Computed values

We ran r2SCAN on an interstitial Rh atom in normal-density a-SiO2 generated by bond switching (ε_F = E_g/2, referenced to the VBM) (remark: not checked against measurements; the glass is a bond-switching model) and found that its lowest-energy charge state is 1 e.

When an extra Mo atom in organosilicate glass (SiCOH), CH2 bridge fraction 25% (ε_F = E_g/2, referenced to the VBM) is calculated with r2SCAN (remark: not checked against measurements; the glass is a bond-switching model; no lower charge was tried), the lowest-energy charge state is 0.00 e.

We ran HSE06 on r2SCAN geometries on interstitial He at the C core of the basal 90° Shockley partial in SiC (P63mc) (4H polytype, Burgers vector 1/3⟨1-100⟩, line along ⟨11-20⟩, glide plane (0001), core structure: glide set, with the single-period reconstruction, one defect per 12.3 Å of line) (remark: not checked against measurements) and found that its equilibrium charge state q at the dislocation core for E_F = E_VBM + E_g/2 is 0.00 e and its lowest-formation-energy charge state in the bulk crystal, E_F at midgap is 0.00 e.

We ran DD-PBE0 on r2SCAN geometries on an extra nickel atom in amorphous SiOₓ where x = 1.5 (ε_F = E_g/2, referenced to the VBM) (remark: not checked against measurements; the glass is a bond-switching model) and found that its lowest-energy charge state is 0.00 e.

We ran HSE06 on r2SCAN geometries on Cu dopant on the Si lattice site at the positive (interstitial) Frank partial in cubic Si (Fd-3m) (Burgers vector 1/3⟨111⟩, line along ⟨110⟩, fault plane (111), core structure: 5/7 ring, with every atom fourfold, one defect per 15.4 Å of line) (remark: not checked against measurements) and found that its equilibrium charge state q at the dislocation core for E_F = E_VBM + E_g/2 is -1 e, its lowest-formation-energy charge state in the bulk crystal, E_F at midgap is -1 e, its (+1/0) transition level above the bulk valence band maximum for the defect in bulk material is 0.17 eV, its (0/-1) transition level above the bulk valence band maximum for the defect in bulk material is 0.45 eV and its (-1/-2) transition level above the bulk valence band maximum for the defect in bulk material is 0.97 eV.

We ran PBEsol on r2SCAN geometries on an interstitial W atom in fluorinated silicate glass (SiOF) containing 7% F (ε_F = E_g/2, referenced to the VBM) (remark: not checked against measurements; the glass is a bond-switching model; no lower charge was tried; this method may prefer other sites) and found that its lowest-energy charge state is 0.00 e.

When Li replacing Ga at a screw-type threading dislocation with a c-type Burgers vector in hexagonal GaN (P63mc) (screw dislocation, b = [0001], line parallel to b, lowest-energy core configuration found, 1 defect per 10.4 Å of dislocation length) is calculated with HSE06 on r2SCAN geometries (remark: not checked against measurements), the equilibrium charge state q at the dislocation core for E_F = E_VBM + E_g/2 is 1 e, the lowest-formation-energy charge state in the bulk crystal, E_F at midgap is -2 e, the ε(+1/0) − E_VBM,bulk at the core is 2.15 eV, the ε(0/-2) − E_VBM,bulk at the core is 2.44 eV, the (+1/0) transition level above the bulk valence band maximum for the defect in bulk material is 0.03 eV and the (0/-1) transition level above the bulk valence band maximum for the defect in bulk material is 0.41 eV.

We ran HSE06 on r2SCAN geometries on Au_Ga substitutional defect at a 30° Shockley partial with As core in cubic GaAs (F-43m) (Burgers vector 1/6⟨112⟩, line along ⟨110⟩, glide plane (111), core structure: glide set, with its core atoms paired along the line, one defect per 16.0 Å of line) (remark: not checked against measurements) and found that its equilibrium charge state q at the dislocation core for E_F = E_VBM + E_g/2 is -1 e, its lowest-formation-energy charge state in the bulk crystal, E_F at midgap is -1 e, its (+1/0) transition level above the bulk valence band maximum for the defect in bulk material is 0.02 eV, its (0/-1) transition level above the bulk valence band maximum for the defect in bulk material is 0.36 eV and its (-1/-2) transition level above the bulk valence band maximum for the defect in bulk material is 0.70 eV.

When cobalt interstitial in amorphous Ga2O3 (ε_F = E_g/2, referenced to the VBM) is calculated with HSE06 on r2SCAN geometries (remark: not checked against measurements; a learned potential made the glass; this method may prefer other sites), the lowest-energy charge state is 2 e.

When an added Sn atom in a-SiCN:H (H content 21 at.%) (ε_F = E_g/2, referenced to the VBM) is calculated with HSE06 on r2SCAN geometries (remark: not checked against measurements; the glass is a bond-switching model; no lower charge was tried; the guest binds to a flaw of the glass in some cells), the lowest-energy charge state is 0.00 e.

When iridium interstitial in amorphous La2Hf2O7 (ε_F = E_g/2, referenced to the VBM) is calculated with HSE06 on r2SCAN geometries (remark: not checked against measurements; a learned potential made the glass), the lowest-energy charge state is 1 e.

We ran r2SCAN on an added Ta atom in a-SiCN:H (H content 39 at.%) (ε_F = E_g/2, referenced to the VBM) (remark: not checked against measurements; the glass is a bond-switching model; no lower charge was tried) and found that its lowest-energy charge state is 0.00 e.

When an extra Ir atom in hydrogenated amorphous carbon (a-C:H) with 36% H (Fermi level at mid-gap) is calculated with r2SCAN (remark: not checked against measurements; the glass is a bond-switching model; charge or spin leaves the guest in some cells), the lowest-energy charge state is 0.00 e.

When rhodium interstitial in amorphous HfAl2O5 (ε_F = E_g/2, referenced to the VBM) is calculated with DD-PBE0 on r2SCAN geometries (remark: not checked against measurements; a learned potential made the glass), the lowest-energy charge state is 1 e.

We ran HSE06 on r2SCAN geometries on interstitial Na at the Cd core of the 30° Shockley partial in CdTe (F-43m) (Burgers vector 1/6⟨112⟩, line along ⟨110⟩, glide plane (111), core structure: glide set, unreconstructed, one defect per 18.5 Å of line) (remark: not checked against measurements) and found that its equilibrium charge state q at the dislocation core for E_F = E_VBM + E_g/2 is 1 e and its lowest-formation-energy charge state in the bulk crystal, E_F at midgap is 1 e.

We ran r2SCAN on cobalt interstitial in amorphous Nb2O5 (ε_F = E_g/2, referenced to the VBM) (remark: not checked against measurements; a learned potential made the glass) and found that its lowest-energy charge state is 2 e.